Calculated properties

According to DFT-HSE06, a neutral H interstitial defect in rhombohedral MgZn6O7 (R3) (28-atom host supercell, chemical potentials taken from the elemental phases) (remark: doubtful: it includes the strain energy of another functional's geometry) has a defect formation energy of 1.9 eV.
According to DFT-r2SCAN, a neutral Nb vacancy (site 1 of 2) in TaNb2WP4 (Pmm2) (32-atom cell, from the pure elements) has a defect formation energy of 4.0 eV.
At the AM05 level, neutral antisite Cr on the Ti sublattice in cubic TiCr2Mn (F-43m) (32-atom host supercell, chemical potentials taken from the elemental phases) (remark: doubtful: it includes the strain energy of another functional's geometry) shows a defect formation energy of 0.3 eV.
According to DFT-PBEsol, neutral antisite Ru on the Co sublattice (next to 7 Si) in rhombohedral Ru3Co5Si8 (R3) (32-atom host supercell, chemical potentials taken from the elemental phases) has a defect formation energy of 0.1 eV.